Within r2SCAN with semicore states, an O atom (bonded to 3 In and 1 Ga at 2.03 to 2.21 Å) in amorphous InGaZnO₄ quenched at 3 K/ps (defect-free, quenched sample 6) (remark: such values missed their lab check; a learned potential made the glass) is found to have a quadrupole coupling C_Q of ¹⁷O of 2.06 MHz.